Computed values

Formula & Case & Method & Remark & Result \\
\hline
the gas-phase reaction Sc(Me-amd)Cp2 → Sc(CH3NC(CH3)NCH2)Cp2 + H & Me-amd: N,N'-dimethylacetamidinate & r²SCAN+rVV10//PBE0-D3(BJ) & not checked against measurements & reaction enthalpy at 298 K 335.2 kJ/mol \\
gas-phase reaction Ti(NEtMe)4 + SiH4 → TiH(NEtMe)3 + SiH3(NEtMe) & - & ωB97M-V//PBE0-D3(BJ) & not checked against measurements & reaction enthalpy at 298 K 48.9 kJ/mol; Gibbs energy of reaction at 298 K and 1 bar 40 kJ/mol; Gibbs energy of reaction at 500 K and 1 bar 32 kJ/mol; Gibbs energy of reaction at 700 K and 1 bar 23 kJ/mol \\
Al monomer on Ir(111) & - & r²SCAN+rVV10 & this method missed its lab check on barriers & hopping diffusion barrier in the easiest direction 0.267 eV \\
Ru(0001), with a full layer of H in fcc hollows & N atom (bonded to H, 2 C and Hf) of intact adsorbed Hf(NMe2)4, coverage 0.99 per nm² & r²SCAN on r²SCAN+rVV10 geometries & partly dissociated, with a bond stretched by over 18%; a bond of the surface opens & Bader charge of N (ground state) -1.21 e; Bader charge of N (with the core hole, counting its charge) -1.24 e; adsorbate's gain of Bader electrons with the core hole (which overstates the charge transfer) 0.50 \\